Task: estimate the hybrid DFT (HSE06) result for a manganese-for-selenium substitution (MnSe) (3-fold site) in Bi2Se3O10 (C2/c) (1 out of 6).
Answer: ΔE_sub -1.3 eV